{"compound": "TaV3Pd4", "space_group": "Pmm2", "method": "PET-OMAD-S (machine-learned potential)", "cell volume per atom [Å³ per atom]": 14}
{"compound": "CaIn2As2", "space_group": "P63/mmc", "method": "DFT-r2SCAN", "cell volume per atom [Å³ per atom]": 27}
{"compound": "MnFePtCo", "space_group": "Imm2", "system": "-2.4% [100] uniaxial strain", "method": "HSE12s", "remark": "doubtful: it relaxed to a cell whose proportions differ from the given one's by over 8%", "cell volume per atom [Å³ per atom]": 15}
{"compound": "NaLi2MoO4", "space_group": "P-421m", "method": "DFT-PBEsol", "cell volume per atom [Å³ per atom]": 9}
{"compound": "V3SnC", "space_group": "Cmcm", "method": "PET-OMAD-S (machine-learned potential)", "cell volume per atom [Å³ per atom]": 13}
{"compound": "IrCo2RuSi4", "space_group": "Pmmm", "method": "PET-OMat-S (machine-learned potential)", "cell volume per atom [Å³ per atom]": 12}
{"compound": "ordered Rb0.5K0.5AgCl3", "space_group": "P-1", "system": "external pressure of 8 GPa", "method": "DFT-PBEsol", "cell volume per atom [Å³ per atom]": 21}
{"compound": "Ca2SbTaO6", "space_group": "R-3", "system": "external pressure of 6 GPa", "method": "DFT-r2SCAN", "cell volume per atom [Å³ per atom]": 13}
{"compound": "CsSnBiBr6", "space_group": "P-31m", "method": "PET-OMAD-S+D3(BJ) (machine-learned potential)", "cell volume per atom [Å³ per atom]": 36}
{"compound": "Ti3VSe3Te5", "space_group": "P3m1", "method": "r2SCAN+rVV10", "cell volume per atom [Å³ per atom]": 26}
{"compound": "AgAu2InBi2", "space_group": "P-4m2", "method": "TM", "cell volume per atom [Å³ per atom]": 25}
{"compound": "LaRu2FeO6", "space_group": "R3", "system": "under biaxial strain of +1.2% in the (0001) plane", "method": "SevenNet-l3i5 (machine-learned potential)", "cell volume per atom [Å³ per atom]": 12}